Calculated properties

With r²SCAN+rVV10, we obtain for the etch step *SnF2 + HCl(g) → *SnF2-Cl + H (on 1 O) (HCl splitting its H-Cl bond) on fluorinated tetragonal (rutile) SnO2(110) with surface densities of 4.7 nm⁻² terminal F and 4.7 nm⁻² bridging F (initial-state d(Sn–O) = 2.02, 2.02, 2.03, 2.03 Å, d(Sn–F) = 2.08, 2.08 Å, 1.29 nm² surface cell) (remark: sensitive to the slab's thickness) a Sn-Cl distance at the transition state (a bond that the reaction forms) of 2.59 Å, a scissile Cl–H bond length in the transition structure of 1.63 angstrom and a lower bound for the imaginary wavenumber at the transition state of 420 1/cm.